DFT (PBEsol) predicts that BaSrCuZn (R3m, rhombohedral) (remark: without LO-TO splitting) has a maximum zone-center phonon frequency (no LO-TO splitting) of 164 cm^-1.
rev-vdW-DF2 gives AlB3P2As2 (P3m1) a calculated energy gap of 0.00 eV.
DFT (r2SCAN) predicts that LaNb₂Ru₃ (P4/mmm, tetragonal) has a volume of 18.0 A^3/atom.
DFT (r2SCAN) predicts that CsRhSe₂ (R3m, rhombohedral) has a formation energy per atom of -0.82 eV atom⁻¹.
DFT (PBEsol) predicts that HgMg3O4 (P-4m2) has a lowest zone-center optical phonon frequency (negative if imaginary) of -26.56 cm^-1.
PET-OMAD-S (machine-learned potential) predicts that HfZr₄Cu (P4/mmm, tetragonal) has a Voigt–Reuss–Hill shear modulus of 22.25 GPa, an E_Hill of 61.86 GPa, an elastic tensor component C11 of 126.7 GPa, an elastic tensor component C12 of 63.96 GPa, an elastic tensor component C13 of 91.21 GPa and an elastic tensor component C33 of 99.80 GPa.
rev-vdW-DF2 gives K₂InBiCl₆ (R3, rhombohedral) a calculated Eg^dir of 2.426 eV.
PET-OMat-S (machine-learned potential) predicts that AlInP2 (Pmn21) has a volume of 23.4 A^3/atom.